{"formula": "gas-phase reaction Rh(hfac)(CO)2 + HI → RhH(hfac)I(CO)2", "case": "hfac: hexafluoroacetylacetonate", "xc": "transition-state theory with Eckart tunneling on ωB97M-V//ωB97X-D3(BJ)", "remark": "this method missed its lab check on rates; may be far slower at low pressure", "log10 per-collision reaction probability (HPL, 100 °C)": -10.6, "log10 per-collision reaction probability (HPL, 200 °C)": -9.3, "log10 per-collision reaction probability (HPL, 300 °C)": -8.5, "log10 per-collision reaction probability (HPL, 400 °C)": -7.9}
{"formula": "the gas-phase protolysis Pt(CH3)(NH2)2Cp + NH3 → Pt(NH2)3Cp + CH4", "xc": "transition-state theory with Eckart tunneling on ωB97M-V//ωB97X-D3(BJ)", "remark": "this method missed its lab check on rates", "log10 per-collision reaction probability (HPL, 100 °C)": -28.4, "log10 per-collision reaction probability (HPL, 200 °C)": -23.5, "log10 per-collision reaction probability (HPL, 300 °C)": -20.2, "log10 per-collision reaction probability (HPL, 400 °C)": -17.9}